ωB97X-D3(BJ) predicts that the protolytic cleavage of a ligand from WCl6 by CH3C(O)OH yielding W(CH3C(O)O)Cl5 and HCl in the gas phase has a length of the newly formed W–O bond in the first product of 1.84 Å, a W-O Mayer BO (bond formed, product 1) of 1.21, a Hirshfeld partial charge on the W atom of the first product of 0.63 e, a H-Cl distance (new bond, second product) of 1.28 Å and a MBO of the newly formed H–Cl bond in product 2 of 0.99.